Computed values

hybrid DFT (HSE06) gives wurtzite AlN with 8.33% of the anions replaced by P (monodomain state, Al$_{48}$P$_4$N$_{44}$ cell at its equilibrium lattice parameters) (remark: not checked against measurements) an elastic stiffness C$_{11}$ of 365 GPa, an elastic stiffness C$_{12}$ of 133 GPa, an elastic stiffness C$_{13}$ of 99 GPa, an elastic stiffness C$_{33}$ of 358 GPa and an elastic stiffness C$_{44}$ of 109 GPa.
DFT (r2SCAN) gives wurtzite AlN with Ca on 4.17% of the cation sites and Sn on 4.17% of the cation sites (stress-free, one quasi-random Al44Ca2Sn2N48 cell, single domain) (remark: not checked against measurements) an elastic stiffness C$_{11}$ of 371 GPa, an elastic stiffness C$_{12}$ of 133 GPa, an elastic stiffness C$_{13}$ of 107 GPa, an elastic stiffness C$_{33}$ of 346 GPa and an elastic stiffness C$_{44}$ of 111 GPa.
DFT-LDA gives polar orthorhombic (Pca21) ZrO2 with Sc on 3.12% of the cation sites and Cl on 1.56% of the anion sites (stress-free, one quasi-random Zr31ScO63Cl cell, single domain, axis 1 the long one and 3 along the polarization as counted from fluorite) (remark: not checked against measurements) an elastic stiffness C$_{11}$ of 394 GPa, an elastic stiffness C$_{22}$ of 380 GPa, an elastic stiffness C$_{33}$ of 357 GPa, an elastic stiffness C$_{23}$ of 128 GPa, an elastic stiffness C$_{13}$ of 120 GPa and an elastic stiffness C$_{12}$ of 162 GPa.
DFT (r2SCAN) predicts that ZrO$_2$:Al (Pca2₁, 6.25% cation-site substitution, 1.56% of O sites vacant for charge balance) (film orientation (111), biaxial strain -1%, alloy model: one Zr$_{30}$Al$_2$O$_{63}$ SQS, domain state: single, tensor axes: 1 = long axis, 3 = P direction from the fluorite reference) (remark: not checked against measurements; the polar phase is strongly distorted) has an elastic stiffness C$_{11}$ of 318 GPa, an elastic stiffness C$_{22}$ of 391 GPa, an elastic stiffness C$_{33}$ of 398 GPa, an elastic stiffness C$_{23}$ of 134 GPa, an elastic stiffness C$_{13}$ of 109 GPa and an elastic stiffness C$_{12}$ of 133 GPa.
DFT (r2SCAN) predicts that ZrO$_2$:Be (Pca2₁, 3.12% cation-site substitution, 1.56% of O sites vacant for charge balance) (film orientation (111), biaxial strain -2%, alloy model: one Zr$_{31}$BeO$_{63}$ SQS, domain state: single, tensor axes: 1 = long axis, 3 = P direction from the fluorite reference) (remark: not checked against measurements) has an elastic stiffness C$_{11}$ of 376 GPa, an elastic stiffness C$_{22}$ of 377 GPa, an elastic stiffness C$_{33}$ of 350 GPa, an elastic stiffness C$_{23}$ of 125 GPa, an elastic stiffness C$_{13}$ of 122 GPa and an elastic stiffness C$_{12}$ of 159 GPa.
DFT (PBEsol) gives wurtzite Al0.75Sc0.25N with In on 12.5% of the cation sites (stress-free, one quasi-random Al30Sc12In6N48 cell, single domain) (remark: not checked against measurements) an elastic stiffness C$_{11}$ of 289 GPa, an elastic stiffness C$_{12}$ of 138 GPa, an elastic stiffness C$_{13}$ of 122 GPa, an elastic stiffness C$_{33}$ of 227 GPa and an elastic stiffness C$_{44}$ of 86 GPa.
DFT-LDA gives wurtzite ZnO with Mg on 50% of the cation sites (stress-free, one quasi-random Zn24Mg24O48 cell, single domain) (remark: not checked against measurements) an elastic stiffness C$_{11}$ of 210 GPa, an elastic stiffness C$_{12}$ of 123 GPa, an elastic stiffness C$_{13}$ of 111 GPa, an elastic stiffness C$_{33}$ of 188 GPa and an elastic stiffness C$_{44}$ of 45 GPa.
DFT (PBEsol) gives Sr-doped wurtzite Zn$_{0.67}$Mg$_{0.33}$O with Sr on 8.33% of cation sites (zero stress, one Zn$_{28}$Mg$_{16}$Sr$_4$O$_{48}$ special quasirandom structure (SQS), single-domain) (remark: not checked against measurements) an elastic stiffness C$_{11}$ of 173 GPa, an elastic stiffness C$_{12}$ of 105 GPa, an elastic stiffness C$_{13}$ of 93 GPa, an elastic stiffness C$_{33}$ of 159 GPa and an elastic stiffness C$_{44}$ of 37 GPa.
DFT-LDA predicts that Al-doped wurtzite Ga$_{0.75}$Sc$_{0.25}$N with Al on 16.7% of cation sites (zero stress, one Ga$_{28}$Sc$_{12}$Al$_8$N$_{48}$ special quasirandom structure (SQS), single-domain) (remark: not checked against measurements) has an elastic stiffness C$_{11}$ of 308 GPa, an elastic stiffness C$_{12}$ of 149 GPa, an elastic stiffness C$_{13}$ of 127 GPa, an elastic stiffness C$_{33}$ of 262 GPa and an elastic stiffness C$_{44}$ of 83 GPa.
r²SCAN+rVV10 predicts that ZrO$_2$:Ba (Pca2₁, 6.25% cation-site substitution, 3.12% of O sites vacant for charge balance) (film orientation (111), biaxial strain -2%, alloy model: one Zr$_{30}$Ba$_2$O$_{62}$ SQS, domain state: single, tensor axes: 1 = long axis, 3 = P direction from the fluorite reference) (remark: not checked against measurements) has an elastic stiffness C$_{11}$ of 367 GPa, an elastic stiffness C$_{22}$ of 299 GPa, an elastic stiffness C$_{33}$ of 297 GPa, an elastic stiffness C$_{23}$ of 87 GPa, an elastic stiffness C$_{13}$ of 106 GPa and an elastic stiffness C$_{12}$ of 137 GPa.
r²SCAN+rVV10 predicts that HfO$_2$:Y (Pca2₁, 6.25% cation-site substitution, 1.56% of O sites vacant for charge balance) (film orientation (001), biaxial strain +2%, alloy model: one Hf$_{30}$Y$_2$O$_{63}$ SQS, domain state: single, tensor axes: 1 = long axis, 3 = P direction from the fluorite reference) (remark: not checked against measurements) has an elastic stiffness C$_{11}$ of 262 GPa, an elastic stiffness C$_{22}$ of 369 GPa, an elastic stiffness C$_{33}$ of 356 GPa, an elastic stiffness C$_{23}$ of 109 GPa, an elastic stiffness C$_{13}$ of 75 GPa and an elastic stiffness C$_{12}$ of 82 GPa.
DFT (PBEsol) gives HfO$_2$:(Lu,Ta) in the polar Pca2₁ phase, on 12.5% and 12.5% of cation sites respectively (cell and ions relaxed to zero stress, single Hf$_{24}$Lu$_4$Ta$_4$O$_{64}$ SQS cell, single-domain state, 1 along the long axis, 3 along P measured from the fluorite phase) (remark: not checked against measurements) an elastic stiffness C$_{11}$ of 368 GPa, an elastic stiffness C$_{22}$ of 384 GPa, an elastic stiffness C$_{33}$ of 372 GPa, an elastic stiffness C$_{23}$ of 128 GPa, an elastic stiffness C$_{13}$ of 112 GPa and an elastic stiffness C$_{12}$ of 145 GPa.